DFT results

Q: What does scalar-relativistic LDA give for the isolated neutral C–Xe diatomic system (lowest electronic state found, classical scattering by the repulsive part of the potential, by centre-of-mass energy) (remark: not checked against measurements)?
A: The σm at 100 eV is 3.14 Å², the σm at 300 eV is 1.74 Å², the σm at 1000 eV is 0.807 Å² and the σm at 3000 eV is 0.347 Å².

Task: estimate the scalar-relativistic ωB97M-V result for the isolated neutral Ti–Sn diatomic system (lowest electronic state found, classical scattering by the repulsive part of the potential, by centre-of-mass energy) (remark: not checked against measurements).
Answer: σm at 100 eV 4.60 Å², σm at 300 eV 2.76 Å², σm at 1000 eV 1.43 Å² and σm at 3000 eV 0.735 Å²

Q: What does scalar-relativistic CCSD(T) give for the isolated neutral Zn–As diatomic system (lowest electronic state found, classical scattering by the repulsive part of the potential, by centre-of-mass energy) (remark: not checked against measurements)?
A: The σm at 100 eV is 3.66 Å² and the σm at 300 eV is 2.33 Å².

Q: What does scalar-relativistic r²SCAN give for an isolated pair of neutral Co and Ag atoms (lowest electronic state found, classical scattering by the repulsive part of the potential, by centre-of-mass energy) (remark: not checked against measurements)?
A: The σm at 100 eV is 4.11 Å², the σm at 300 eV is 2.55 Å², the σm at 1000 eV is 1.40 Å² and the σm at 3000 eV is 0.765 Å².

Task: estimate the scalar-relativistic r²SCAN result for the isolated neutral Kr–Xe diatomic system (lowest electronic state found, classical scattering by the repulsive part of the potential, by centre-of-mass energy) (remark: this method missed its lab check on noble gases' repulsion below 80 eV).
Answer: σm at 100 eV 6.04 Å², σm at 300 eV 3.53 Å², σm at 1000 eV 1.87 Å² and σm at 3000 eV 0.973 Å²

Task: estimate the scalar-relativistic ωB97M-V result for the isolated neutral Ni–Cs diatomic system (lowest electronic state found, classical scattering by the repulsive part of the potential, by centre-of-mass energy) (remark: not checked against measurements).
Answer: σm at 100 eV 4.27 Å², σm at 300 eV 2.77 Å², σm at 1000 eV 1.57 Å² and σm at 3000 eV 0.828 Å²

Task: estimate the scalar-relativistic ωB97M-V result for the isolated neutral In–I diatomic system (lowest electronic state found, classical scattering by the repulsive part of the potential, by centre-of-mass energy) (remark: not checked against measurements).
Answer: σm at 100 eV 5.67 Å², σm at 300 eV 3.67 Å², σm at 1000 eV 2.10 Å² and σm at 3000 eV 1.12 Å²

Q: What does scalar-relativistic Hartree-Fock give for the isolated neutral S–Te diatomic system (lowest electronic state found, classical scattering by the repulsive part of the potential, by centre-of-mass energy) (remark: not checked against measurements)?
A: The σm at 100 eV is 4.53 Å², the σm at 300 eV is 2.65 Å² and the σm at 1000 eV is 1.35 Å².

Task: estimate the scalar-relativistic MP2 result for the isolated neutral Al–V diatomic system (lowest electronic state found, classical scattering by the repulsive part of the potential, by centre-of-mass energy) (remark: not checked against measurements).
Answer: σm at 100 eV 3.08 Å², σm at 300 eV 1.74 Å², σm at 1000 eV 0.772 Å² and σm at 3000 eV 0.347 Å²

Q: What does scalar-relativistic CCSD(T) give for the isolated neutral C–Hg diatomic system (lowest electronic state found, classical scattering by the repulsive part of the potential, by centre-of-mass energy) (remark: not checked against measurements)?
A: The σm at 100 eV is 2.85 Å², the σm at 300 eV is 1.70 Å², the σm at 1000 eV is 0.857 Å² and the σm at 3000 eV is 0.397 Å².

Q: What does scalar-relativistic r²SCAN give for the isolated neutral Zr–Nb diatomic system (lowest electronic state found, classical scattering by the repulsive part of the potential, by centre-of-mass energy) (remark: not checked against measurements)?
A: The σm at 100 eV is 4.59 Å², the σm at 300 eV is 3.03 Å², the σm at 1000 eV is 1.69 Å² and the σm at 3000 eV is 0.879 Å².

Task: estimate the scalar-relativistic MP2 result for the isolated neutral O–Ne diatomic system (lowest electronic state found, classical scattering by the repulsive part of the potential, by centre-of-mass energy) (remark: not checked against measurements).
Answer: σm at 100 eV 1.49 Å², σm at 300 eV 0.816 Å², σm at 1000 eV 0.354 Å² and σm at 3000 eV 0.127 Å²